Simulation summary

With r2SCAN+rVV10, we obtain for a body-centered cubic K(110)/zircon-type ZrSiO4(100) stack (remark: this method failed a lab check: work of separation) a work of separation of 0.677 J/m².